the reaction Ir(EtCp)(chd)* → Ir(cyclo[C(CHCH3)CHCHCHCH])(chd)* + H* on Ir(111) precovered with 1.2 (EtCp) per nm², 1.61 nm² cell, chd: 1,3-cyclohexadiene by r2SCAN+rVV10//rev-vdW-DF2 (remark: the same calculation in rev-vdW-DF2 missed its lab check on clean surfaces' barriers; any barrier to entering the layer is left out) => saddle-point energy with respect to the gaseous reactant -0.59 eV
tantalum disilicide (P6_222, hexagonal), Si vacancy (VSi) by RPBE (remark: the same calculation in r2SCAN missed its lab check on diffusion in compounds) => basal-plane migration energy 0.47 eV, Ea for diffusion in the a–b plane, formation energy included, stoichiometric material at 300 °C 2.24 eV, migration energy along the c axis 0.81 eV, Q∥c (formation plus migration), stoichiometric crystal at 300 °C 2.58 eV